Computed values

In3 Mg2 Rh1 (#51), neutral hydrogen interstitial defect, 24-atom cell, chemical potentials of the pure elements; r²SCAN+D3(BJ)-ATM (remark: doubtful: it includes the strain energy of another functional's geometry); E$_{form}$: 1.1 eV
B2 RbH, neutral vacancy on the rubidium sublattice, Rb-rich limit, 32-atom supercell; PET-OMat-S (machine-learned potential); E$_{form}$: 0.9 eV
Ag7Cu (I4/mmm), neutral Cu-on-Ag antisite (next to 8 Ag and 4 Cu), 32-atom cell; DFT (r2SCAN); electronic density of states near the Fermi level (within about 0.4 eV): 0.268 states/eV per atom
La1 Mg2 Y2(001) (#63), film thickness 8.2 Å; hybrid DFT (HSE06) (remark: doubtful: it includes the strain energy of another functional's geometry); surface energy per unit area: 0.9 J/m^2
CsYMnBr6 (P312); DFT (LDA); net spin moment: 0.6 μB per atom
α-PbO2-type SnO2 (Pbcn), Lu substituting for Sn, 12.5% Lu; DFT (r2SCAN); a-axis length: 4.780 angstrom; b-axis length: 5.780 angstrom; c: 5.276 angstrom; average distance from the dopant site to its 6 nearest neighbors: 2.184 angstrom; ΔV/V (per-atom volumes): 2.371 %
Cr1 N5 Ti4 (#166), neutral vacancy on the titanium sublattice (site 1 of 2), supercell of 40 atoms; DFT-PBEsol; mean outward displacement of first-shell atoms from the defect site: 0.059 angstrom; largest displacement of a host atom: 0.080 angstrom
As1 Fe2 Ni1(100) (#139), film thickness 7.0 Å; TM (remark: doubtful); electron spin polarization in an energy window around E$_F$: -28.88 %